DFT results

With r²SCAN, we obtain for AgCuF$_{6}$ [No. 149] a maximum phonon gap of 18 1/cm.
With r2SCAN+U+rVV10, we obtain for Ti$_{3}$SeCl$_{7}$ [No. 143] a maximum phonon gap of 7 1/cm.
Calculations on Ca$_{2}$AgRuO$_{6}$ [No. 146] with r²SCAN yield a maximum phonon gap of 18 1/cm.
With r2SCAN+rVV10, we obtain for Bi$_{6}$GeTe$_{10}$ [No. 166] a maximum phonon gap of 0 1/cm.